[optB86b-vdW on r2SCAN geometries] niobium diboride (NbB2) in P6/mmm, no. 191, vacancy-mediated migration of gallium, replacing niobium, with a niobium-site vacancy as its partner (remark: not checked against measurements; activation energies built on it missed their lab check): migration energy in the (001) plane = 4.53 eV, upper bound on the migration barrier for three-dimensional diffusion = 8.08 eV, highest saddle-point energy for solute jumps, relative to the most stable solute–vacancy pair = 4.53 eV
[r²SCAN] WSi2 in I4/mmm, Re migration by the interstitial mechanism (remark: not checked against measurements): migration energy in the (001) plane = 1.35 eV, migration barrier in all three dimensions = 2.04 eV
[optB86b-vdW on r2SCAN geometries] titanium monosilicide (TiSi) in Pnma, no. 62, chromium diffusing interstitially, axes b < c < a (remark: not checked against measurements): migration energy along [010] = 0.79 eV, migration barrier in all three dimensions = 1.21 eV, formation energy of the highest transition state for Cr migration, referenced to bulk Cr = 4.63 eV
[optB86b-vdW on r2SCAN geometries] ruthenium monosilicide (RuSi) in Pm-3m, no. 221, silver diffusing interstitially (remark: not checked against measurements; sensitive to the numerical settings): migration barrier in all three dimensions = 1.49 eV, formation energy of the highest transition state for Ag migration, referenced to bulk Ag = 9.11 eV
[RPBE on r2SCAN geometries] Pd2Si in P-62m, La migration by the vacancy mechanism, on Pd's site, paired with a vacancy of Pd (remark: not checked against measurements; the whole cell distorts, so it may depend on the cell's size; activation energies built on it missed their lab check): migration energy in the (001) plane = 1.30 eV, upper bound on the migration barrier for three-dimensional diffusion = 2.36 eV, highest saddle-point energy for solute jumps, relative to the most stable solute–vacancy pair = 1.24 eV
[r²SCAN] theta-aluminum(III) oxide, diffusion of the Sc_Al-v_Al complex, path: the lowest for long-range travel along one line, charge -3 (remark: not checked against measurements): migration barrier = 2.54 eV
[RPBE on r2SCAN geometries] tantalum disilicide (TaSi2) in P6_222, no. 180, beryllium diffusing interstitially (remark: not checked against measurements): migration energy along [100] = 1.64 eV, migration barrier in all three dimensions = 2.08 eV, formation energy of the highest transition state for Be migration, referenced to bulk Be = 3.36 eV
[PBEsol on r2SCAN geometries] molybdenum monocarbide (MoC) in P-6m2, no. 187, nickel diffusing interstitially (remark: not checked against measurements): migration energy in the (001) plane = 2.49 eV, upper bound on the migration barrier for three-dimensional diffusion = 4.69 eV, formation energy of the highest transition state for Ni migration, referenced to bulk Ni = 7.44 eV
[optB86b-vdW on r2SCAN geometries] Ti2AlN in P6_3/mmc, no. 194, sodium diffusing interstitially (remark: not checked against measurements): migration energy in the (001) plane = 0.21 eV, upper bound on the migration barrier for three-dimensional diffusion = 6.35 eV, formation energy of the highest transition state for Na migration, referenced to bulk Na = 4.98 eV
[r²SCAN] IrAl in Pm-3m, no. 221, vacancy-mediated migration of potassium, replacing iridium, with an iridium-site vacancy as its partner (remark: not checked against measurements; the ideal crystal is unstable in this method; an upper bound; activation energies built on it missed their lab check): migration barrier in all three dimensions = 4.74 eV, highest saddle-point energy for solute jumps, relative to the most stable solute–vacancy pair = 0.85 eV
[r²SCAN] TiTaN2 in I4_1/amd, no. 141, platinum diffusing interstitially, ordered alloy (remark: not checked against measurements): migration energy along [100] = 1.27 eV, migration barrier in all three dimensions = 1.42 eV, formation energy of the highest transition state for Pt migration, referenced to bulk Pt = 10.08 eV, E_int − E_min, with E_int for the true interstitial and E_min for the lowest-energy form, on a host site = 0.45 eV, E_m for the direct interstitial mechanism, solute never residing on a host site = 0.82 eV
[optB86b-vdW on r2SCAN geometries] tantalum(III) nitride (TaN) in P-6m2, no. 187, vacancy-mediated migration of cadmium, replacing tantalum, with a tantalum-site vacancy as its partner (remark: not checked against measurements; activation energies built on it missed their lab check): migration energy in the (001) plane = 3.57 eV, upper bound on the migration barrier for three-dimensional diffusion = 4.22 eV, highest saddle-point energy for solute jumps, relative to the most stable solute–vacancy pair = 1.53 eV
[r²SCAN] Σ3 (111)[1-10] symmetric tilt grain-boundary diffusion of the substitutional Mg–vacancy pair, vacancy on Ni sites, in CsCl-type NiAl (remark: not checked against measurements; a path might leave an antisite behind; a lower path may exist): migration energy along [1-10] = 2.59 eV, migration energy along [11-2] = 2.59 eV, migration barrier along the easiest direction, referenced to bulk = -0.25 eV, migration barrier in the easiest direction minus the bulk's, plus the segregation energy = -1.00 eV
[PBEsol] diffusion of the pair of substitutional Mg and a vacancy on Al sites along the coincidence interface of Al3Sc(111) with O-terminated α-quartz SiO2(0001), 3:4 coincidence cell, rotation angle 30°, SiO2 strained by 1.7% and 1.7% (remark: the same calculation in r2SCAN missed its lab check; an idealized interface; a lower structure may exist): migration energy along [10-1] = 2.72 eV, migration energy along [-12-1] = 2.72 eV, migration barrier along the easiest direction, referenced to bulk = 1.70 eV, migration barrier in the easiest direction minus the bulk's, plus the segregation energy = -1.32 eV
[RPBE on r2SCAN geometries] Ru in P63/mmc, Sc migration by the vacancy mechanism, on Ru's site, paired with a vacancy of Ru (remark: not checked against measurements): migration barrier in all three dimensions = 2.07 eV, highest saddle-point energy for solute jumps, relative to the most stable solute–vacancy pair = 0.35 eV, solute–vacancy binding energy (positive = attractive) = 0.37 eV
[RPBE on r2SCAN geometries] niobium(III) nitride (NbN) in P-6m2, no. 187, indium diffusing interstitially (remark: not checked against measurements): migration barrier in all three dimensions = 2.83 eV, formation energy of the highest transition state for In migration, referenced to bulk In = 16.33 eV
[RPBE on r2SCAN geometries] AuAl2 in Fm-3m, Be migration by the vacancy mechanism, on Al's site, paired with a vacancy of Al (remark: not checked against measurements; activation energies built on it missed their lab check): migration barrier in all three dimensions = 0.98 eV, highest saddle-point energy for solute jumps, relative to the most stable solute–vacancy pair = 0.98 eV
[RPBE on r2SCAN geometries] zirconium disilicide (ZrSi2) in Cmcm, no. 63, vacancy-mediated migration of copper, substitutional on the Si site, bound to V_Si, lattice parameters c < a < b (remark: not checked against measurements; activation energies built on it missed their lab check): migration energy along [001] = 1.06 eV, upper bound on the migration barrier within the (010) plane = 1.12 eV, upper bound on the migration barrier for three-dimensional diffusion = 1.76 eV, highest saddle-point energy for solute jumps, relative to the most stable solute–vacancy pair = 1.06 eV
[PBEsol] diffusion of the interstitial F along the (112)[1-10] symmetric tilt grain boundary in θ-CuAl2 (remark: not checked against measurements): migration energy along [1-10] = 1.39 eV, migration energy along [11-1] = 1.38 eV, migration barrier along the easiest direction, referenced to bulk = 1.14 eV, migration barrier in the easiest direction minus the bulk's, plus the segregation energy = 0.88 eV
[PBEsol on r2SCAN geometries] trimolybdenum silicide (Mo3Si) in Pm-3n, no. 223, beryllium diffusing interstitially (remark: not checked against measurements): migration barrier in all three dimensions = 0.09 eV, formation energy of the highest transition state for Be migration, referenced to bulk Be = 4.60 eV
[RPBE] diffusion of the pair of substitutional S and a vacancy on Ru sites along the Σ3 (112)[1-10] symmetric tilt grain boundary in CsCl-type RuAl (remark: not checked against measurements; the defect's lowest form includes an antisite, and might come apart; a path might leave an antisite behind): migration energy along [1-10] = 2.20 eV, migration energy along [11-1] = 2.41 eV, migration barrier along the easiest direction, referenced to bulk = 0.24 eV, migration barrier in the easiest direction minus the bulk's, plus the segregation energy = -0.46 eV
[PBEsol] adatom of titanium on the C49 TiSi2(110) surface whose outermost layer is silicon, top atoms rearranged into the most stable geometry found in the bulk-terminated surface cell (remark: the same calculation in r2SCAN missed its lab check on pure metals' adatoms; its lowest form is Si vacancy plus Ti on Si's site plus 2 × Si adatom; a lower path may exist; a lower form of the defect may exist; uses lower magnetic states in which it wasn't relaxed; another, rearranged cut of this plane is lower; this form of the face wouldn't be stable in equilibrium): migration energy E_m for motion across [001] = 1.93 eV, diffusion activation energy Q = E_f + E_m across [001], stoichiometric crystal at 300 °C = 2.14 eV, transition-state energy relative to the unreconstructed defect for migration perpendicular to [001] = 1.39 eV
[PBEsol on r2SCAN geometries] iridium monosilicide (IrSi) in Pnma, no. 62, beryllium diffusing interstitially, c > a > b (remark: not checked against measurements): migration barrier in all three dimensions = 1.65 eV, formation energy of the highest transition state for Be migration, referenced to bulk Be = 1.63 eV
[HSE06] cubic yttrium sesquioxide in Ia-3, no. 206, manganese diffusing interstitially, path: the lowest for long-range travel, charge +2 (remark: not checked against measurements): migration barrier = 0.76 eV